Compound & Space group & System & Method & Remark & Result \\
\hline
Ir & Fm-3m, No. 225 & point defect N$_{\mathrm{i}}$, p(N$_{2}$) = 1 bar, compound formation neglected & PBEsol on rescaled r2SCAN geometries & the same calculation in r2SCAN missed its lab check on heats of solution & log₁₀ solubility of N (N/host atomic ratio) at 100 °C -43.4; log₁₀ solubility of N (N/host atomic ratio) at 400 °C -26.1; log₁₀ solubility of N (N/host atomic ratio) at 800 °C -18.0 \\
F at a (10-11)[1-210] STGB in hcp Ru & - & taking the place of ruthenium atoms, 1.52 solute atoms per square nanometre & r2SCAN & - & minimum F-Ru distance 2.15 Å; Q$_{Bader}$ of solute F -0.71 e; solute-induced expansion normal to the boundary (relative to the clean boundary) 0.00 Å \\
adatom-reconstructed clean Ge(111)-2×2 & - & reaction SiH2Cl2(g) → SiHCl2* + H* (dissociative adsorption; SiHCl2 goes to the Ge rest atom and H to the Ge adatom) at an adatom and the nearest rest atom (bare Ge and bare Ge), 1.66 nm² slab cell & r2SCAN+rVV10 & - & formed Si-Ge bond length in the final state (FS) 2.38 Å; formed H-Ge bond length in the final state (FS) 1.61 Å \\
gaseous Mg(EtCp)2⁺ & - & doublet, cation of: bis(ethylcyclopentadienyl)magnesium & ωB97X-D3(BJ) & - & minimum Mg–C distance between central atom and ligand 2.250 Å; center-to-ligand d$_{max}$(Mg–C) 2.458 Å; EtCp-Mg-EtCp angle 177 degrees \\